Simulation summary

* Hf9Cd3CN2 (P-3m1): DFT-r2SCAN atomic volume 17.7 Å3/atom